Within r²SCAN+rVV10, tetragonal CuAl₂PN₄ in I4̄ is found to have a density of 4.30 g/cm³, an energy above competing phases of 62 meV/atom and a cohesive energy of 5.29 eV/atom.

Within r²SCAN, trigonal ZrTe₂ in P3̄m1 is found to have a density of 5.98 g/cm³, an energy above competing phases of 113 meV/atom, a cohesive energy of 4.36 eV/atom and a states at Fermi level of 0.02 per eV per atom.

Within SCAN, Tl2Rh2O7 in Fd-3m is found to have a density of 9.26 g/cm³ and a states at Fermi level of 0.25 per eV per atom.

monoclinic Mo₆Ni₃GaN₂ in P2₁ was studied in r²SCAN, where its density equals 9.56 g/cm³, its energy above competing phases equals -18 meV/atom, its cohesive energy equals 5.34 eV/atom and its states at Fermi level equals 0.50 per eV per atom.

Within r²SCAN, orthorhombic SnAs₂O₅ in Pbcn is found to have a density of 5.22 g/cm³, an energy above competing phases of 84 meV/atom and a cohesive energy of 4.31 eV/atom.

monoclinic NiV₂O₆ in C2/c was studied in r²SCAN+U, where its density equals 3.61 g/cm³ and its energy above competing phases equals 1 meV/atom.

monoclinic TiFe₄₀Zn₇ in Cm was studied in r²SCAN, where its density equals 7.84 g/cm³, its energy above competing phases equals 16 meV/atom, its cohesive energy equals 4.21 eV/atom and its states at Fermi level equals 0.61 per eV per atom.

Within r²SCAN+rVV10, hexagonal Ta₉S₁₆ in P6₃mc is found to have a density of 7.64 g/cm³, an energy above competing phases of 59 meV/atom, a cohesive energy of 6.17 eV/atom and a states at Fermi level of 0.37 per eV per atom.

tetragonal LiBa₂LuH₄O₂ in P4/mmm was studied in r²SCAN, where its density equals 5.52 g/cm³ and its cohesive energy equals 4.11 eV/atom.

cubic PbF₂ in Fm3̄m was studied in r²SCAN+rVV10, where its density equals 7.96 g/cm³, its energy above competing phases equals 13 meV/atom and its cohesive energy equals 4.20 eV/atom. When PbF2 (Fm-3m) is measured, the density is 7.79 g/cm³ (fluorite, single crystal, 300 K, X-ray density). When PbF2 (phase not stated) is measured, the cohesive energy is 3.51 eV per atom (heats of formation).

Within r²SCAN+rVV10, monoclinic InSbO₂F₄ in P2/c is found to have a density of 5.60 g/cm³, an energy above competing phases of 40 meV/atom and a cohesive energy of 4.11 eV/atom.

Lu6Rh8O21 in C2/c was studied in r²SCAN, where its density equals 8.94 g/cm³, its cohesive energy equals 5.80 eV/atom and its states at Fermi level equals 0.066 per eV per atom.

Within r²SCANh, monoclinic NaMo₂O₅ in C2/m is found to have a density of 5.23 g/cm³ and an energy above competing phases of 163 meV/atom.

Within r²SCAN+rVV10, Tl3AsSe3 in R3m is found to have a density of 7.63 g/cm³ and a cohesive energy of 2.97 eV/atom. As measured, it has a density of 7.7 g/cm³.

Within r²SCAN+rVV10, monoclinic SbSe₂ in C2/m is found to have a density of 5.64 g/cm³, an energy above competing phases of -2 meV/atom and a cohesive energy of 2.98 eV/atom.

trigonal SrTe₂O₇ in P3₁ was studied in r²SCAN, where its density equals 5.52 g/cm³, its energy above competing phases equals 68 meV/atom and its cohesive energy equals 4.10 eV/atom.